Formula; Symmetry; System; Method; Result
Sb6Se2Te7; C2/m; sheet, 1 layer; r2SCAN+D3(BJ); "mean nearest-neighbor separation 2.915 angstrom; geometric thickness (center to center of the outermost atoms) 7.478 angstrom; length of lattice vector a 7.281 angstrom; b 12.62 angstrom"
(010)-oriented orthorhombic SnSiO4 surface; Cmmm, no. 65; film thickness 12.9 Å; DFT-PBEsol; ionization energy 7.3 eV